DFT results

- PbSnO2 (lead tin oxide) [P4mm, No. 99]: SevenNet-l3i5+D3(BJ) (machine-learned potential) lowest optical-branch frequency at the BZ center (negative for an imaginary mode) 95.31 cm⁻¹
- CdZnSeTe [R3m, No. 160], biaxial ε_∥ = -1.2%, (10-10) plane: PET-OMat-S (machine-learned potential) lowest optical-branch frequency at the BZ center (negative for an imaginary mode) 36.17 cm⁻¹